Mg5Se2Te3 (C2/m), (100) surface, 9.2 Å film / PBE0@PBE / electron affinity 3.06 eV
HfO2 (P42/nmc), (100) surface, 3.6 Å film / DFT-PBE (remark: doubtful: it includes the strain energy of another functional's geometry) / surface energy 0.84 J/m2
SnPtS<sub>2</sub>Se<sub>2</sub> (Pm, monoclinic) / r2SCAN+rVV10 / hole mass (harmonic mean over directions) 0.331 m_e
Y<sub>3</sub>Sc<sub>2</sub>InN<sub>6</sub> (Pmm2, orthorhombic), neutral N vacancy (site 4 of 6), supercell size: 24 atoms, reference: pure elements / DFT (LDA) (remark: doubtful: it includes the strain energy of another functional's geometry) / defect formation energy 2.85 eV
Al<sub>10</sub>As<sub>2</sub>Sb<sub>3</sub>P<sub>5</sub> (Pm, monoclinic) / mBJ / hole mass (harmonic mean over directions) 0.356 m_e
Y<sub>2</sub>LaScSi<sub>4</sub>O<sub>14</sub> (C2, monoclinic) / DFT-r2SCAN (remark: doubtful: it includes the strain energy of another functional's geometry) / energy of formation -3.41 eV/atom
HfZr<sub>2</sub>TiO<sub>8</sub> (I-4, tetragonal) / DFT-PBEsol (remark: doubtful) / mean electron mass 2.74 m_e
PbFCl-type BaHCl, (1 0 0) surface plane, 8.7 Å thick film / DFT-PBE / ionization energy 4.81 eV
AgCu<sub>2</sub>Sn (Cmcm, orthorhombic), (0 0 1) surface plane, 8.8 Å thick film / DFT-r2SCAN / density of states within about 0.2 eV of the Fermi level 0.280 states/eV per atom
CsK3SeS5 (Cm) / DFT-HSE06 (remark: doubtful: it includes the strain energy of another functional's geometry) / energy of mixing from CsK3Se6 and CsK3S6 in the Cm structure 3.707 meV/atom
SnGe2SiO8 (Pmmm) / SevenNet-l3i5 (machine-learned potential) / energy of formation -1.76 eV/atom
Sn<sub>5</sub>Si<sub>7</sub> (P1, triclinic), neutral Cu in an interstitial position, 24-atom host supercell, Sn-rich regime / DFT (LDA) (remark: doubtful: it includes the strain energy of another functional's geometry) / defect formation energy 0.93 eV
ZrSnS<sub>2</sub>Se<sub>2</sub> (P2/m, monoclinic), 2D slab, 2L / PBE+D3(BJ) / density of states within about 0.2 eV of the Fermi level 0.166 states/eV per atom
indium gallium aluminum oxide (InGaAl2O6) (R3, rhombohedral), point defect N_{O} (3-fold site), doped with 16.7% nitrogen / HSE06@PBE / calculated gap between filled and empty levels 1.989 eV / net spin moment of the cell 1 μB / largest spin moment on one atom 0.272 μB
WC-type NbN, (11-20) surface plane, 5.9 Å thick film / DFT-PBE / work function 4.06 eV; vs experiment: NbN (phase not stated): work function 3.92 eV
SnGeSeTe (Pmc2<sub>1</sub>, orthorhombic), 2D slab, 3L / rev-vdW-DF2 (remark: doubtful) / ionization energy 4.43 eV